Calculated properties

r2SCAN shifted to the HSE06 gap predicts that orthorhombic BaNd₂O₁₀Ti₃ in No. 63 has a long-wavelength refractive index of 2.15, an electronic dielectric constant of 4.60, a real refractive index (589 nm) of 2.21, a long-wavelength Δn of 0.034, a 589 nm birefringence of 0.033 and a νd of 26. r2SCAN+rVV10 predicts that Y2RhTe in R3m has an interband ε2 at 3 eV of 9.9 and an interband ε2 at 5 eV of 8.0. r2SCAN+rVV10 predicts that monoclinic SeSn₃Te₂ in No. 15 has a DOS at the Fermi level of 0.006 per eV per atom. r2SCAN+U gives orthorhombic K₂Mo₂NiO₈ in No. 64 a conduction-band effective mass of 7.10 m_0.